{"compound": "Ga3AlIn2Sb6", "space_group": "Cm", "method": "MACE-MPA-0 (machine-learned potential)", "K0 [GPa]": 38}
{"compound": "theta-Al2O3", "method": "PBE0@PBE", "computed band gap Eg [eV]": 7.00, "lab value": "band gap 7.4 eV (θ)"}
{"compound": "Ba2SnPbZr4O12", "space_group": "Amm2", "method": "r²SCAN", "mean bond length at the Sn site for 4-fold coordination [Å]": 2.353}
{"compound": "ordered Cs0.5Rb0.5YCdN2", "space_group": "P222", "method": "MACE-MPA-0 (machine-learned potential)", "remark": "doubtful: the cell and its end members may not have kept one structure", "mixing energy relative to RbYCdN2 and CsYCdN2 in the P222 structure [meV/atom]": 3.208}
{"compound": "GaN(10-10) surface", "system": "13.9 Å thick film", "method": "GGA-PBEsol", "remark": "doubtful: it includes the strain energy of another functional's geometry", "surface energy σ [J m-2]": 1.72}
{"compound": "SiO2", "space_group": "C2", "system": "neutral Si vacancy (V_Si) (site 1 of 3), 24-site supercell", "method": "r2SCAN+D3(BJ)", "total spin magnetic moment of the cell [μB]": 4, "highest spin moment of any atom [μB]": 0.873}
{"compound": "ordered W0.5Mo0.5B", "space_group": "I-4m2", "method": "GGA-PBEsol", "density of states within about 0.2 eV of the Fermi energy [states/eV per atom]": 0.329, "polycrystalline shear modulus in the Voigt-Reuss-Hill approximation [GPa]": 217.4, "E_Hill [GPa]": 538.8, "C11 [GPa]": 589.1, "C12 [GPa]": 226.2, "C13 [GPa]": 219.5}
{"compound": "TaCoW2", "space_group": "F-43m", "system": "neutral Ta vacancy, 32-atom cell, from the pure elements", "method": "GGA-PBEsol", "remark": "not the ground state", "defect formation energy [eV]": 2.89}
{"compound": "MoCoSi(1 1 0) surface", "space_group": "F-43m", "system": "7.8 Å thick film", "method": "r²SCAN", "CBM depth below vacuum [eV]": 4.73}
{"compound": "ordered In0.8Al0.2P(11-20) surface", "space_group": "R3m", "system": "4.1 Å thick film", "method": "GGA-PBEsol", "ionisation energy [eV]": 5.56}
{"compound": "KBi2", "space_group": "I4_1/amd", "method": "GGA-PBEsol", "cell parameter a [Å]": 6.499, "unit-cell parameter c [Å]": 9.939, "crystallographic density Dx [g/cm3]": 7.231, "avg. NN distance rNN [Å]": 3.446, "mean bond length at the K site for 16-fold coordination [Å]": 3.959}
{"compound": "ordered Si0.25Ge0.75", "space_group": "Imm2", "method": "GGA-PBE", "ω_max(Γ) of the simulation cell [cm^-1]": 380.3, "ΔE_mix vs. P63/mmc Ge and P63/mmc Si [meV/atom]": 17.46}
{"compound": "ordered In0.75Ga0.25N", "space_group": "P-43m", "method": "SevenNet-l3i5+D3(BJ) (machine-learned potential)", "ΔEf [eV per atom]": -0.14}
{"compound": "HfTi2N3", "space_group": "I4/mmm", "system": "O substituting for N (next to 4 Hf and 2 Ti), 1 in 15", "method": "GGA-PBE", "remark": "doubtful: it includes the strain energy of another functional's geometry", "substitutional energy [eV]": -1.26}
{"compound": "ordered Zr0.5Ti0.5Si2(0 1 0) surface", "space_group": "Amm2", "system": "7.2 Å thick film", "method": "revPBE", "density of states within about 0.2 eV of the Fermi energy [states/eV per atom]": 0.621}
{"compound": "SnSSe", "space_group": "P2/m", "system": "two-dimensional crystal, 5 layers thick", "method": "PBE0", "computed direct band gap [eV]": 2.297}
{"compound": "tetragonal MoO2(1 0 0) surface", "system": "11.7 Å thick film", "method": "MACE-MPA-0 (machine-learned potential)", "surface energy σ [J m-2]": 1.12}
{"compound": "NbW2Mo2", "space_group": "I4mm", "system": "substitutional Pb on the Mo site (Pb_Mo) (next to 4 Nb and 4 W), x_Pb = 25%", "method": "DFT-LDA", "density of states within about 0.4 eV of the Fermi energy [states/eV per atom]": 0.761}
{"compound": "C", "space_group": "Fd-3m", "system": "(111) surface, 8.2 Å film, hydrogen-capped", "method": "non-SCC DFTB+LJ (tight binding)", "computed direct band gap [eV]": 8.273, "lab value": "bulk C (diamond, Fd-3m): smallest direct gap 7.3 eV (Γ25'v to Γ15c)"}
{"compound": "TiGaCl6", "system": "two-dimensional crystal", "method": "HSE", "computed E_gap (HOMO-LUMO) [eV]": 2.202, "highest spin moment of any atom [μB]": 0.902}
{"compound": "Bi2Sb4Te9", "space_group": "C2/m", "method": "PET-OMAD-S+D3(BJ) (machine-learned potential)", "ΔEf [eV per atom]": -0.15}
{"compound": "Hf6Co3NiSi6", "space_group": "Cm", "method": "r²SCAN", "density of states within about 0.4 eV of the Fermi energy [states/eV per atom]": 0.622, "mixing energy relative to Hf3Co2Si3 and Hf3Ni2Si3 in the Cmcm structure [meV/atom]": 1.907}
{"compound": "CdHgSTe", "space_group": "R3m", "system": "(11-20) surface, 8.7 Å film", "method": "r²SCAN", "computed band gap Eg [eV]": 1.21}
{"compound": "marcasite FeTe2(0 0 1) surface", "system": "5.8 Å thick film", "method": "GGA-PBE", "remark": "doubtful", "surface energy σ [J m-2]": 0.98}